First-principles data

Calculations on CoFe₄Th [P6̄m2, hexagonal] with r2SCAN yield a net moment of 1.81 μB/atom.

Calculations on the (111) surface of MnPt₆Ta [P4/mmm, tetragonal] with r2SCAN yield a work function of 4.98 eV.

With r²SCAN+rVV10, we obtain for the (310) surface of Al₃InSb₄ [P4̄3m, cubic] a surface energy of 0.80 J/m2.

With r²SCAN+rVV10, we obtain for Cl₂GdH [P6₃/mmc, hexagonal] a bulk modulus of 31 GPa.

With r2SCAN, we obtain for Co₆FeMn₅ [Cmmm, orthorhombic] a density of 8.26 g/cm³, an energy above competing phases of 60 meV/atom, a cohesive energy of 4.24 eV/atom and a states at Fermi level of 0.71 per eV per atom.

Calculations on Au₁₆CrY₁₅ [Fm3̄m, cubic] with PBEsol yield a volume of 22.0 Å³/atom.

With the study of doping limits (r²SCAN, against HSE06's band edges), we obtain for La₃O₆Sc [R3̄, rhombohedral] a n-type doping limit below the conduction-band bottom of 0.26 eV and a p-type doping limit above the valence-band top of 0.89 eV.

With r2SCAN, we obtain for GaPtZr₄ [I422, tetragonal] a net moment of 0.00 μB/atom.